First-principles data

When the aqueous cleavage of the Si-Cl bond of Si(OSiH3)(OH)2-Cl (a cluster model of SiO2 with leftover Cl) by HF (3 further explicit waters, etchant at 1 mol/L, an alternative to the lowest path found, direct path with no adduct) is calculated with ωB97M-V/C-PCM//B3LYP-D4 (remark: this method missed its lab check), the Gibbs energy barrier at 25 °C (largest rise from the reactants or any minimum reached first) is 50.5 kJ/mol. We ran ωB97M-V/C-PCM//B3LYP-D4 on the gallium silicate model compound Si(OH)3-OGa(OH)2(H2O) undergoing neutral Si–O hydrolysis in aqueous medium (3 additional explicit water molecules, pure water, associative mechanism) (remark: this method missed its lab check; the metal has fewer neighbors than in many solids, so may react far more easily than its film; the metal may hold too few waters; forms with a further bridge, which can be much lower, were left out) and found that its Gibbs energy barrier at 25 °C (largest rise from the reactants or any minimum reached first) is 78.4 kJ/mol and its log10 of the Eyring rate per bond in s⁻¹ (25 °C, in pure water) is -0.9. We ran r2SCAN-D4/SMD//B3LYP-D4 on the aqueous oxidation of the Si-Si bond of Si(SiH3)2F-SiH3 (a cluster model of silicon) by HO2⁻ (3 further explicit waters, etchant at 1 mol/L, multistep oxidation) (remark: this method missed its lab check; rough, as its top isn't a saddle) and found that its Gibbs energy barrier at 25 °C (largest rise from the reactants or any minimum reached first, even off the path) is 26.6 kJ/mol and its log10 of the Eyring rate per bond in s⁻¹ (25 °C, 1 mol/L of etchant) is 8.1. We ran LC-ωPBE-D3(BJ)/SMD//B3LYP-D4 on joint attack of aqueous HF and H3O⁺ on cluster-modeled low-k organosilicate (Si(CH3)(OH)2-OSi(OH)3) with Si-O bond rupture (1 M pre-complexed etchant, +3 explicit H2O, associative route) (remark: this method missed its lab check) and found that its Gibbs energy barrier at 25 °C (largest rise from the reactants or any minimum reached first) is 60.6 kJ/mol and its log10 of the Eyring rate per bond in s⁻¹ (25 °C, 1 mol/L of preassociated etchant) is 2.2. We ran ωB97M-V/SMD//B3LYP-D4 on the reaction in water of the H2F3⁻ anion with the silicon nitride model compound Si(OH)3-NH2 to break the Si–N bond (microsolvated by 3 extra waters, 1 mol/L etchant, associative route) (remark: this method missed its lab check; ωB97M-V's Si-N barriers are far below those from measured etch rates) and found that its Gibbs energy barrier at 25 °C (largest rise from the reactants or any minimum reached first) is 20.4 kJ/mol and its log10 of the Eyring rate per bond in s⁻¹ (25 °C, 1 mol/L of etchant) is 9.2. We ran ωB97M-V/C-PCM//B3LYP-D4 on HF2⁻-induced Si–C bond scission in Si(OH)2F–CH3 (low-k OSG cluster model) in aqueous solution (extra explicit waters: 3, etchant: 1 M, mechanism: associative, path: alternative to the lowest found) (remark: this method missed its lab check) and found that its Gibbs energy barrier at 25 °C (largest rise from the reactants or any minimum reached first) is 149.1 kJ/mol. When the aqueous cleavage of the Si-N bond of Si(NH2)2-NH in the ring Si(NH2)2NH(SiH2NH) (a cluster model of silicon nitride) by water (3 further explicit waters, in pure water, a second alternative to the lowest path found, associative path) is calculated with PBE0-D3(BJ)/SMD//B3LYP-D4 (remark: this method missed its lab check; ωB97M-V's Si-N barriers are far below those from measured etch rates), the Gibbs energy barrier at 25 °C (largest rise from the reactants or any minimum reached first) is 62.0 kJ/mol. We ran ωB97M-V/SMD//B3LYP-D4 on the aqueous-phase oxidation of SiH(GeH3)(OH)-GeH3 (a cluster representing SiGe) at the Si-Ge bond by the HO2⁻ ion (3 more waters included explicitly, 1 mol dm⁻³ etchant, oxidation proceeds stepwise) (remark: this method missed its lab check; ωB97M-V's barriers for Ge and SiGe are far above those from measured etch rates) and found that its Gibbs energy barrier at 25 °C (largest rise from the reactants or any minimum reached first) is 32.7 kJ/mol, its log10 of the Eyring rate per bond in s⁻¹ (25 °C, 1 mol/L of etchant) is 7.1 and its log10 of the second-order Eyring rate constant per bond in L mol⁻¹ s⁻¹ (25 °C, dilute limit) is 9.5. We ran ωB97M-V/C-PCM//B3LYP-D4 on the reaction in water of the HF2⁻ anion with the silicon nitride model compound Si(NH2)F2-NH2 to break the Si–N bond (microsolvated by 3 extra waters, 1 mol/L etchant, associative route) (remark: this method missed its lab check; ωB97M-V's Si-N barriers are far below those from measured etch rates) and found that its Gibbs energy barrier at 25 °C (largest rise from the reactants or any minimum reached first) is 45.7 kJ/mol and its log10 of the Eyring rate per bond in s⁻¹ (25 °C, 1 mol/L of etchant) is 4.8. When the Si–F bond-breaking reaction of Si(OH)3-F with water in the aqueous phase (3 additional explicit water molecules, pure water, associative pathway, not the lowest one found) is calculated with r2SCAN-D4/SMD//B3LYP-D4 (remark: this method missed its lab check), the Gibbs energy barrier at 25 °C (largest rise from the reactants or any minimum reached first) is 68.0 kJ/mol. When the Si-O bond-breaking reaction of water with the borosilicate glass model SiF3-OB(OH)2 in aqueous solution (3 additional explicit water molecules, pure water, associative mechanism) is calculated with PBE0-D3(BJ)/SMD//B3LYP-D4 (remark: this method missed its lab check), the Gibbs energy barrier at 25 °C (largest rise from the reactants or any minimum reached first) is 31.7 kJ/mol and the log10 of the Eyring rate per bond in s⁻¹ (25 °C, in pure water) is 7.2. When the aqueous cleavage of the Ge-Ge bond of GeH(GeH3)2-GeH3 (a cluster model of germanium) by water (3 further explicit waters, in pure water, an alternative to the lowest path found, direct path with no adduct) is calculated with r2SCAN-D4/SMD//B3LYP-D4 (remark: this method missed its lab check; rough, as a constrained structure stands in for a saddle; ωB97M-V's barriers for Ge and SiGe are far above those from measured etch rates), the Gibbs energy barrier at 25 °C (largest rise from the reactants or any minimum reached first) is 180.7 kJ/mol. When B-O bond breaking by HF(aq) plus H3O⁺(aq) in B2O3 modeled as a B(OH)2-OB(OH)2 cluster (1 M pre-complexed etchant, +3 explicit H2O, associative route) is calculated with LC-ωPBE-D3(BJ)/SMD//B3LYP-D4 (remark: this method missed its lab check), the Gibbs energy barrier at 25 °C (largest rise from the reactants or any minimum reached first) is 55.3 kJ/mol and the log10 of the Eyring rate per bond in s⁻¹ (25 °C, 1 mol/L of preassociated etchant) is 3.1. We ran LC-ωPBE-D3(BJ)/SMD//B3LYP-D4 on the aqueous cleavage of the Hf-O bond of Hf(OH)3-OTi(OH)3 (a cluster model of doped or mixed HfO2) by H3PO4 (with 3 extra explicit water molecules and 1 M etchant, route where the new group first attaches to the metal) (remark: this method missed its lab check; the metal has fewer neighbors than in many solids, so may react far more easily than its film; the metal may hold too few waters; ωB97M-V's barriers on metals are below measured ones; forms with a further bridge, which can be much lower, were left out) and found that its Gibbs energy barrier at 25 °C (largest rise from the reactants or any minimum reached first) is 81.1 kJ/mol and its log10 of the Eyring rate per bond in s⁻¹ (25 °C, 1 mol/L of etchant) is -1.4. We ran r2SCAN-D4/SMD//B3LYP-D4 on the H3PO4-facilitated reaction of water with Si(SiH3)2(OH)-SiH3 (a silicon cluster model) that breaks the Si–Si bond in aqueous solution (extra explicit waters: 3, etchant: 1 M, mechanism: associative, path: alternative to the lowest found) (remark: this method missed its lab check; a structure keeps a stray imaginary mode) and found that its Gibbs energy barrier at 25 °C (largest rise from the reactants or any minimum reached first) is 119.9 kJ/mol. When the aqueous cleavage of the Si-Cl bond of Si(OSiH3)2(OH)-Cl (a cluster model of SiO2 with leftover Cl) by F⁻ (3 further explicit waters, etchant at 1 mol/L, associative path) is calculated with ωB97M-V/SMD//B3LYP-D4 (remark: this method missed its lab check), the Gibbs energy barrier at 25 °C (largest rise from the reactants or any minimum reached first) is 23.0 kJ/mol, the log10 of the Eyring rate per bond in s⁻¹ (25 °C, 1 mol/L of etchant) is 8.8 and the log10 of the second-order Eyring rate constant per bond in L mol⁻¹ s⁻¹ (25 °C, dilute limit) is 8.8. When the aqueous oxidation of the Si-H bond of Si-H at a corner of a ten-atom cage cut from silicon and capped with H, as on a (111) face (a cluster model of silicon) by HO2⁻ (3 further explicit waters, etchant at 1 mol/L, multistep oxidation) is calculated with LC-ωPBE-D3(BJ)/SMD//B3LYP-D4 (remark: this method missed its lab check), the Gibbs energy barrier at 25 °C (largest rise from the reactants or any minimum reached first) is 114.4 kJ/mol and the log10 of the Eyring rate per bond in s⁻¹ (25 °C, 1 mol/L of etchant) is -7.2. We ran LC-ωPBE-D3(BJ)/SMD//B3LYP-D4 on Si–Br bond rupture by F⁻(aq) in the post-halogen-etch silicon model cluster SiH2(SiH3)–Br (microsolvated by 3 extra waters, 1 mol/L etchant, associative route) (remark: this method missed its lab check; rough, as its top isn't a saddle) and found that its Gibbs energy barrier at 25 °C (largest rise from the reactants or any minimum reached first) is 34.0 kJ/mol and its log10 of the Eyring rate per bond in s⁻¹ (25 °C, 1 mol/L of etchant) is 6.8. We ran r2SCAN-D4/SMD//B3LYP-D4 on the aqueous reaction between the OH⁻ anion and Si(OH)3-CH2Si(OH)3 (a cluster analogue of SiC or SiCO) that breaks the Si–C linkage (microsolvated by 3 extra waters, 1 mol/L etchant, associative route) (remark: this method missed its lab check) and found that its Gibbs energy barrier at 25 °C (largest rise from the reactants or any minimum reached first) is 104.7 kJ/mol and its log10 of the Eyring rate per bond in s⁻¹ (25 °C, 1 mol/L of etchant) is -5.6. We ran ωB97M-V/C-PCM//B3LYP-D4 on Ge–H bond oxidation in Ge(GeH3)F2-H (germanium cluster model) by aqueous peracetic acid (PAA) (microsolvated by 3 additional waters, 1 mol/L etchant, concerted oxidation) (remark: this method missed its lab check; B3LYP-D4 and ωB97M-V disagree, so the saddle may be misplaced; probably too high, as this functional overestimates saddles with a long O-O bond; ωB97M-V's barriers for Ge and SiGe are far above those from measured etch rates) and found that its Gibbs energy barrier at 25 °C (largest rise from the reactants or any minimum reached first) is 142.9 kJ/mol and its log10 of the Eyring rate per bond in s⁻¹ (25 °C, 1 mol/L of etchant) is -12.2. When the aqueous cleavage of the Ge-Ge bond of GeH3-GeH3 (a cluster model of germanium) by F⁻ (1 M etchant, +3 explicit H2O, direct reaction, no adduct formed) is calculated with r2SCAN-D4/SMD//B3LYP-D4 (remark: this method missed its lab check; ωB97M-V's barriers for Ge and SiGe are far above those from measured etch rates), the Gibbs energy barrier at 25 °C (largest rise from the reactants or any minimum reached first) is 139.5 kJ/mol and the log10 of the Eyring rate per bond in s⁻¹ (25 °C, 1 mol/L of etchant) is -11.6. We ran PBE0-D3(BJ)/SMD//B3LYP-D4 on the aqueous oxidation of the Si-Si bond of Si(OH)-Si at a corner of a ten-atom cage cut from silicon and capped with H, as on a (111) face (a cluster model of silicon) by HO2⁻ (3 more waters included explicitly, 1 mol dm⁻³ etchant, oxidation proceeds stepwise) (remark: this method missed its lab check) and found that its Gibbs energy barrier at 25 °C (largest rise from the reactants or any minimum reached first) is 44.3 kJ/mol and its log10 of the Eyring rate per bond in s⁻¹ (25 °C, 1 mol/L of etchant) is 5.0. When Si(OSiH3)2(OH)–OSiH3 + H2O (aqueous Si–O cleavage assisted by H3PO4, SiO2 cluster model) (extra explicit waters: 3, etchant: 1 M, mechanism: associative, path: alternative to the lowest found) is calculated with LC-ωPBE-D3(BJ)/SMD//B3LYP-D4 (remark: this method missed its lab check), the Gibbs energy barrier at 25 °C (largest rise from the reactants or any minimum reached first) is 93.1 kJ/mol. When the aqueous cleavage of the Si-O bond of Si(OPO(OH)2)(OSiH3)2-OSiH3 (a cluster model of SiO2) by water (helped by H3PO4) (microsolvated by 3 extra waters, 1 mol/L etchant, associative route) is calculated with LC-ωPBE-D3(BJ)/SMD//B3LYP-D4 (remark: this method missed its lab check), the Gibbs energy barrier at 25 °C (largest rise from the reactants or any minimum reached first) is 46.6 kJ/mol and the log10 of the Eyring rate per bond in s⁻¹ (25 °C, 1 mol/L of etchant) is 4.6.